Calculated properties

crystal & space group & case & theory & remark & magnetic moment [μB/atom] \\
\hline
La2Cr2CSi2 & I4/mmm & (100) surface, 9.9 Å film & DFT (PBEsol) & - & 0.23 \\
TbNi2Ge2 & I4/mmm & (100) surface, 4.0 Å film & HSE03 & - & 1.25 \\
Y3MnAl3Ge2 & P-62m & (10-10) surface, 17.9 Å film & HSE06 hybrid DFT & not the ground state & 0.35 \\
Rh2Ni3 & - & (001) film, about 13 Å thick ({110} on the underlying cubic axes) & r2SCAN meta-GGA & - & 0.94 \\
VInF$_{3}$ & C2/m & (010) surface, 8.0 Å slab & DFT (PBEsol) & - & 0.48 \\
LiSr$_{2}$RuO$_{6}$ & I4/m & - & r2SCAN+rVV10 & - & 0.10 \\
FeCoSn4 & I422 & (100) surface, 6.3 Å film & HSE06 hybrid DFT & - & 0.55 \\
TiV6Mo5 & - & (010) film, about 13 Å thick ({110} on the underlying cubic axes), with Mn for the outermost V & r2SCAN meta-GGA & doubtful & 0.34 \\